DFT results

- Cu5WSi4 (P4/mmm): r2SCAN density ρ 7.904 g cm⁻³, mean nearest-neighbor separation 2.492 Å, length of lattice vector a 3.162 Å, cell parameter along the c axis 12.90 Å, mean first-shell distance ⟨R⟩ for the Cu site 2.525 Å
- intermetallic ScRhNiSn (F-43m): r2SCAN density ρ 8.498 g cm⁻³, mean nearest-neighbor separation 2.743 Å, length of lattice vector a 6.335 Å, mean Ni-site bond distance (CN = 12) 2.885 Å
- AlBiS (aluminum bismuth sulfide) (Pnma): r2SCAN density ρ 5.524 g cm⁻³, mean nearest-neighbor separation 2.462 Å, length of lattice vector a 16.30 Å, unit cell dimension b 3.658 Å, cell parameter along the c axis 5.406 Å, mean S-site bond distance (CN = 3) 2.320 Å
- GaAl4PAs4 (Imm2): r2SCAN density ρ 3.778 g cm⁻³, mean nearest-neighbor separation 2.433 Å, length of lattice vector a 3.984 Å, unit cell dimension b 3.985 Å, cell parameter along the c axis 28.14 Å, mean Ga-site bond distance (CN = 4) 2.451 Å
- AlCd2GaHf2Ti2 (Pmm2): r2SCAN density ρ 8.792 g cm⁻³, mean nearest-neighbor separation 2.828 Å, length of lattice vector a 2.937 Å, unit cell dimension b 11.62 Å, cell parameter along the c axis 8.575 Å, mean Cd-site bond distance (CN = 12) 3.054 Å
- Se4Te2Ti2Zr (P-3m1): r2SCAN+D3(BJ) density ρ 5.585 g cm⁻³, mean nearest-neighbor separation 2.640 Å, length of lattice vector a 3.703 Å, cell parameter along the c axis 18.98 Å, mean Ti-site bond distance (CN = 6) 2.666 Å
- alpha-cristobalite GeO2 (P41212): PBEsol density ρ 3.898 g cm⁻³, mean nearest-neighbor separation 1.753 Å, length of lattice vector a 4.981 Å, mean Ge-site bond distance (CN = 4) 1.754 Å [measured: a = 4.99, c = 7.06 Å (α-cristobalite type); GeO2 (phase not stated): density = 4.25 g/cm³]
- Lu2Ir5B4 (lutetium iridium boride) (Fmmm): r2SCAN density ρ 15.16 g cm⁻³, mean nearest-neighbor separation 2.291 Å, length of lattice vector a 5.448 Å, unit cell dimension b 9.585 Å, cell parameter along the c axis 11.36 Å, mean Ir-site bond distance (CN = 4) 2.165 Å
- In3Ga2As5 (indium gallium arsenide) (I-4m2): r2SCAN density ρ 5.457 g cm⁻³, mean nearest-neighbor separation 2.544 Å, length of lattice vector a 4.187 Å, cell parameter along the c axis 29.80 Å, mean As-site bond distance (CN = 4) 2.571 Å
- intermetallic Ta3Pt4Cu (Pmmm): PBEsol density ρ 18.77 g cm⁻³, mean nearest-neighbor separation 2.762 Å, length of lattice vector a 3.920 Å, unit cell dimension b 4.000 Å, cell parameter along the c axis 7.827 Å, mean first-shell distance ⟨R⟩ for the Pt site 2.922 Å
- YHfPt6 (Amm2): r2SCAN density ρ 17.99 g cm⁻³, mean nearest-neighbor separation 2.807 Å, length of lattice vector a 8.098 Å, unit cell dimension b 5.724 Å, cell parameter along the c axis 17.18 Å
- Al2As3In4N3 (P3m1): r2SCAN density ρ 5.488 g cm⁻³, mean nearest-neighbor separation 2.260 Å, length of lattice vector a 3.775 Å, cell parameter along the c axis 19.12 Å, mean Al-site bond distance (CN = 4) 2.331 Å
- TiPdS2 (P-6m2): r2SCAN density ρ 5.047 g cm⁻³, mean nearest-neighbor separation 2.316 Å, length of lattice vector a 3.323 Å, cell parameter along the c axis 7.512 Å, mean Ti-site bond distance (CN = 6) 2.420 Å
- Ir6GaAl5 (Cmmm): r2SCAN density ρ 13.94 g cm⁻³, mean nearest-neighbor separation 2.590 Å, length of lattice vector a 4.241 Å, unit cell dimension b 12.73 Å, cell parameter along the c axis 5.991 Å, mean Ir-site bond distance (CN = 8) 2.597 Å
- ZrNH (P42/mmc): r2SCAN density ρ 5.571 g cm⁻³, mean nearest-neighbor separation 2.178 Å
- VC (P-6m2): PBEsol density ρ 5.785 g cm⁻³, mean nearest-neighbor separation 2.093 Å, length of lattice vector a 2.806 Å, cell parameter along the c axis 2.651 Å, mean V-site bond distance (CN = 6) 2.093 Å [measured: VC (Fm-3m): density = 5.77 g/cm³ (specific gravity)]
- LiGa3 (Pm-3m): PBEsol density ρ 5.646 g cm⁻³, mean nearest-neighbor separation 2.822 Å, length of lattice vector a 3.991 Å, mean Li-site bond distance (CN = 12) 2.822 Å
- FeCo4Sn (C2/m): PBEsol density ρ 9.544 g cm⁻³, mean nearest-neighbor separation 2.457 Å, length of lattice vector a 8.066 Å, unit cell dimension b 3.530 Å, cell parameter along the c axis 5.282 Å, conventional unit-cell parameter β 108.4 degrees
- YIn2AlN4 (yttrium indium aluminum nitride) (P4/mmm): r2SCAN density ρ 6.732 g cm⁻³, mean nearest-neighbor separation 2.311 Å, length of lattice vector a 4.621 Å, cell parameter along the c axis 4.638 Å, mean Y-site bond distance (CN = 6) 2.313 Å
- MgVN2 (magnesium vanadium nitride) (R-3m), antiferromagnetic order between adjacent (0001) planes: PBEsol density ρ 4.756 g cm⁻³, mean nearest-neighbor separation 2.055 Å
- BaCo3O4 (Cmmm): PBEsol density ρ 5.480 g cm⁻³, mean nearest-neighbor separation 1.964 Å, length of lattice vector a 5.286 Å, unit cell dimension b 10.70 Å, cell parameter along the c axis 4.054 Å, mean Co-site bond distance (CN = 4) 1.854 Å
- Bi2Se3 (P-3m1): r2SCAN+D3(BJ) density ρ 7.364 g cm⁻³, mean nearest-neighbor separation 2.894 Å, length of lattice vector a 4.135 Å, cell parameter along the c axis 9.974 Å, mean Bi-site bond distance (CN = 6) 2.961 Å [measured: Bi2Se3 (R-3m): density = 7.51 g/cm³ (298 K)]
- Mo4SSnTe9 (Cm): r2SCAN+rVV10 density ρ 6.907 g cm⁻³, mean nearest-neighbor separation 2.700 Å, length of lattice vector a 24.05 Å, unit cell dimension b 3.543 Å, cell parameter along the c axis 9.544 Å, conventional unit-cell parameter β 95.61 degrees
- Al6As5P (R3): HSE06 density ρ 3.500 g cm⁻³, mean nearest-neighbor separation 2.422 Å, length of lattice vector a 6.893 Å, cell parameter along the c axis 19.63 Å, mean Al-site bond distance (CN = 4) 2.443 Å